First-principles data

We ran PET-OMat-S (machine-learned potential) on intermetallic TiRu₂Pt (P4/mmm) and found that its isotropic shear modulus μ (Hill approximation) is 122.1 GPa, its Hill-averaged Young's modulus is 312.8 GPa, its c11 is 349.2 GPa, its c12 is 180.6 GPa, its c13 is 183.6 GPa and its c33 is 344.3 GPa. We ran PBEsol+SOC on intermetallic Rh₃Ni (P6₃/mmc) (at a pressure of 8 GPa) and found that its magnetic moment is 0.6 μB/atom. We ran PBEsol on Cu2HgSiS2TeSe (P1) (-4.5% biaxial strain in the (001) plane, other dimensions held) and found that its strain energy is 47.62 meV/atom and its average in-plane normal stress (+ tensile, − compressive) is -8.419 GPa. We ran PET-OMat-S (machine-learned potential) on PbGe₂SeTe₂ (Cm) and found that its lowest zone-center optical phonon frequency (negative if imaginary) is 30.67 cm-1.